Simulation summary

- bare C54-phase TiSi2(001), surface Ti atom (bonded to 5 Si, and to Cl of the adsorbate; 0.1 Å above the adsorbate-free surface's top heavy atom) beside adsorbed atomic Cl, adsorbate coverage of 0.64 per nm²: RPBE ΔSCF on r²SCAN+rVV10 geometries (remark: its lab check passed, but had no case like this; the thin slab distorts; the surface is metastable, as it has a lower form; includes a rearrangement of the slab; its calibration, in a metal, may not carry over; a bond of the surface opens) core-level Ti 2p3/2 binding energy (from the Fermi level, calibrated to one measured line) 454.12 eV
- bare TiN(100) surface, surface Ti atom (bonded to 5 N, and to N of the adsorbate; 0.1 Å below the adsorbate-free surface's top heavy atom) beside intact adsorbed NF3, adsorbate coverage of 0.86 per nm²: r²SCAN ΔSCF on r²SCAN+rVV10 geometries (remark: its lab check passed, but had no case like this; its calibration, in a metal, may not carry over; at best metastable, as a reacted form is lower) core-level Ti 2p3/2 binding energy (from the Fermi level, calibrated to one measured line) 454.71 eV